Calculated properties

- TaVO5 in Pm, at 6 GPa: PBE hole mass (harmonic mean over directions) 1.734 m_e